Fe3GeC in C2/c; r²SCAN; elastic constant (C11) 258 GPa; elastic constant (C12) 118 GPa; elastic constant (C13) 103 GPa; elastic constant (C22) 246 GPa; elastic constant (C23) 98.2 GPa; elastic constant (C33) 237 GPa
BiLuO3 in R3c; r²SCAN; elastic constant (C11) 131 GPa; elastic constant (C12) 63.3 GPa; elastic constant (C13) 20.0 GPa; elastic constant (C33) 87.4 GPa; elastic constant (C44) 29.9 GPa; elastic constant (C14) 15.5 GPa
SrMgCoP2O8 in P-1; r²SCAN+U; elastic constant (C24) 4.0 GPa; elastic constant (C25) 6.3 GPa; elastic constant (C26) 5.6 GPa; elastic constant (C34) 3.9 GPa; elastic constant (C35) 10.7 GPa; elastic constant (C36) 1.3 GPa
K6Si2O7 in P2_1/c; r²SCAN; elastic constant (C46) 1.4 GPa
Zn3Ga12Al in P-1; r²SCAN; elastic constant (C24) 7.6 GPa; elastic constant (C25) 1.6 GPa; elastic constant (C26) 8.8 GPa; elastic constant (C34) 3.2 GPa; elastic constant (C35) 3.4 GPa; elastic constant (C36) -0.5 GPa
Tb2Co(SO4)2(TeO3)2 in P-1; r²SCAN+U; elastic constant (C45) 4.1 GPa; elastic constant (C46) -4.2 GPa; elastic constant (C56) 8.0 GPa
Ba7ScB6O18 in R-3; r²SCAN; elastic constant (C11) 87.9 GPa; elastic constant (C12) 33.6 GPa; elastic constant (C13) 50.8 GPa; elastic constant (C33) 127 GPa; elastic constant (C44) 28.6 GPa; elastic constant (C14) -4.2 GPa
C12H8Cl3NO2S in P-1; r²SCAN+rVV10; elastic constant (C24) -0.6 GPa; elastic constant (C25) 0.8 GPa; elastic constant (C26) -3.0 GPa; elastic constant (C34) 1.4 GPa; elastic constant (C35) -3.4 GPa; elastic constant (C36) -1.3 GPa